We ran LDA on r2SCAN+rVV10 geometries on ferroelectric orthorhombic (Pca2_1) Hf0.5Zr0.5O2(111) sandwiched between short-circuited Ir(111) electrodes (6 cation planes thick, ordered alloy, fcc Ir strained to fit the film, abrupt single-domain model, polarization counted from cubic fluorite, with 1/2 O removed for each outermost cation at its top interface, at the top electrode) (remark: the same calculation in r2SCAN+rVV10 missed its lab check; includes any change in the interface's bonding) and found that its change in the interfacial barrier E_C − E_F on ferroelectric switching (P away from minus toward the electrode) is 0.01 eV.

When the reaction 1/2 O2(g) → O(surface) on initially bare ZrN(100), after adsorbing 7.2 O per nm² (0.84 nm² cell) is calculated with r2SCAN+rVV10 (remark: not checked against measurements; a rebuilt layer, which a real surface needn't reach; the slab may be too thin), the mean ΔE_rxn from zero up to this coverage is -4.37 eV and the average reaction energy from 4.8 per nm² to this coverage is -4.48 eV.

When a surface Si atom (bonded to 3 Co and 2 Si, and to Cl and Nb of the adsorbate; level with the adsorbate-free surface's top heavy atom; one of 2 alike) beside reacted NbCl5 (split into Cl3Nb (on Co and Si) and 2 × Cl (on Si)) on CoSi2(111) without adsorbates, its outer trilayer consisting of one Co plane between two Si planes (coverage 0.91 per nm²) is calculated with r2SCAN+rVV10 (remark: other products may be lower), the minimum Si–Co bond length is 2.22 angstrom, the longest Si–Co bond length is 2.30 angstrom, the shortest Si–Si bond length is 2.53 angstrom, the upper end of the Si–Si bond-length range is 2.55 angstrom, the Si–Cl(ads) bond length is 2.18 angstrom and the Si–Nb(ads) bond length is 2.64 angstrom.

We ran r²SCAN on the Zn–Si complex (ZnAl–SiAl) in corundum (aluminum oxide) (charge 0) (remark: such values missed their lab check, which had only other elements) and found that its initial-state E_B(defective) − E_B(pristine) for Al 2p, averaged over 2 atoms 2.8 Å from the defect center is 0.01 eV and its initial-state E_B(defective) − E_B(pristine) for Al 2p, averaged over 3 atoms 3.0 Å from the defect center is -0.03 eV.

We ran r²SCAN on an O atom (bonded to 2 In, 1 Ga and 1 Zn; 2.89 Å from the defect) at an O vacancy holding one H (charge +1; as H on metal; the missing O was bonded to 2 In and 2 Zn; nearest metals Zn at 2.0 Å, In at 2.1 Å, In at 2.4 Å, Zn at 2.5 Å and Zn at 3.5 Å) in amorphous InGaZnO_x (In/Ga/Zn molar ratio 2/1/3) (remark: such values missed their lab check; a learned potential made the glass) and found that its C_Q(¹⁷O) is 1.80 MHz and its electric-field-gradient (EFG) asymmetry η is 0.37.

When a single He atom inserted into amorphous Ta36Si14N50 (in one cell, at the most stable site, with nearby atoms N 2.31, Ta 2.34, N 2.35, N 2.44, N 2.45, Ta 2.73 Å away, without zero-point energy) is calculated with PBEsol on rescaled r2SCAN geometries (remark: not checked against measurements; the glass itself settled at a site, which makes this unsure; a most stable site has a host atom moved to another place, and a lower one may have been missed; a learned potential made the glass), the lowest solution energy per atom vs. He gas is 0.77 eV.

We ran DD-PBE0 on HSE06 geometries on Re on the Al site (ReAl) in 2H-aluminum nitride (charge -1, spin 5/2, about C3v symmetry, nucleus: Al with 4 N at 1.85 to 1.90 Å, 3.02 Å from the atom with the most spin, mean of 9 alike) and found that its ²⁷Al quadrupolar coupling constant is -3.83 MHz and its Voronoi spin population of the atom is 0.043 electrons.

When an O atom (bonded to 2 In and 1 Ga; to 3 In and 1 Ga without the defect; 2.65 Å from the defect) at an O vacancy holding one H (charge -1; as H on metal; the missing O was bonded to 1 In and 2 Ga; nearest metals In at 1.7 Å, Ga at 1.9 Å, Ga at 2.4 Å, In at 3.2 Å and Ga at 3.4 Å) in In-Ga-O in the amorphous phase (In:Ga at. ratio 2:1) is calculated with r²SCAN (remark: such values missed their lab check; a learned potential made the glass; it may ionize in a larger cell; metals trap two of the electrons, and in HSE06 such forms are almost never as stable as charge +1), the C_Q(¹⁷O) is 5.07 MHz and the electric-field-gradient (EFG) asymmetry η is 0.22.

When EtSH adsorbed on Ge(111), with one H on each top Ge atom (coverage 0.80 per nm², intact) is calculated with HSE06-D3//r2SCAN+rVV10 (remark: not checked against measurements), the E_ads (negative for stable adsorption) is -0.35 eV.

We ran r2SCAN molecular dynamics on the recoil ejection of RuCl from the surface of (0001)-oriented ruthenium with 7.9 × 10¹⁴ chlorine atoms/cm² added to its bare surface (kick along the outward normal to the group fragment of 1 Ru and 1 Cl as a whole with ligands that it shared with its neighbours, which has 9 Ru-Ru, 2 Ru-Cl and 2 Cl-Ru bonds to the surface and whose Ru lies 2.09 Å below the highest atom, 0.76 nm² cell at 0 K) (remark: this method missed its lab check on differences between elements' cohesive energies; it probably has to squeeze past another atom; the threshold for a recoil of one of its atoms alone could be quite different) and found that its E_th for recoil ejection is 9.68 eV and its threshold recoil energy divided by the unrelaxed removal energy is 1.21.

We ran binary-encounter-Bethe (BEB) theory on G0W0 levels//ωB97X-D3(BJ) on gaseous MoCl3(PMe3) (name: trichloro(trimethylphosphine)molybdenum) (remark: not checked against measurements; a ground state's spin is unsure) and found that its electron collisional ionisation rate coefficient in a Maxwellian plasma with kT_e = 2 eV is 1.1e-15 m³/s, its electron collisional ionisation rate coefficient in a Maxwellian plasma with kT_e = 3 eV is 7.9e-15 m³/s, its electron collisional ionisation rate coefficient in a Maxwellian plasma with kT_e = 5 eV is 4.7e-14 m³/s and its electron collisional ionisation rate coefficient in a Maxwellian plasma with kT_e = 10 eV is 2.3e-13 m³/s.

We ran PBE0-D3(BJ)//ωB97X-D3(BJ) on the gas-phase dissociative electron attachment e⁻ + PCl2(hmds) → PCl2 + hmds⁻ (hmds: bis(trimethylsilyl)amido) (remark: not checked against measurements) and found that its thermochemical onset at 0 K is 1.11 eV.